Calculated properties

Within r²SCAN+rVV10, the (112) surface of YIrCu (Pnma) is found to have a WF of 3.88 eV.

NaZnAs (P4/nmm) was studied in r²SCAN+rVV10, where its ρ equals 4.57 g cm⁻³, its decomposition energy ΔE_d (compound minus competing phases) equals -107 meV atom⁻¹ and its cohesive energy per atom equals 2.50 eV atom⁻¹.

Within r2SCAN, the (100) surface of MnNi₃Ge₂ (P2₁/m) (slab: large) is found to have a r²SCAN ΔE_ads(H) of -0.05 eV, a r²SCAN ΔE_ads(Cl) of -0.66 eV and a hydrogen adsorption energy minus chlorine adsorption energy with the r2SCAN meta-GGA functional of 0.62 eV.

The (101̄4) surface of Ti₂CN (R3̄m) was studied in PBEsol, where its surface energy σ equals 1.63 J/m².